Calculated properties

According to OFR2, Hf2Ti2CN3 (space group P-3m1) has a density of states within about 0.2 eV of the Fermi level of 0.301 states/eV per atom.